First-principles data

* calcium pyroniobate (Ca2Nb2O7) (C2/m, no. 12): r²SCAN magnitude of the Nb quadrupole coupling constant 48.7 MHz, highest-frequency Nb NQR line 7.97 MHz
* Nb6RuPd (I4/mmm, no. 139): r²SCAN magnitude of the Pd quadrupole coupling constant 119 MHz, highest-frequency Pd NQR line 35.7 MHz
* Sc2TiNiIr2Al3 (Amm2): r²SCAN magnitude of the Ti quadrupole coupling constant 22.6 MHz, highest-frequency Ti NQR line 4.80 MHz, V_zz(Ni) 4.14 ×10²¹ V/m², nickel electric field gradient (EFG) asymmetry parameter 0.13, magnitude of the Ni quadrupole coupling constant 16.2 MHz, highest-frequency Ni NQR line 8.14 MHz
* SrBiRhO6 (P-31c): r²SCAN magnitude of the O quadrupole coupling constant 5.11 MHz, highest-frequency O NQR line 1.39 MHz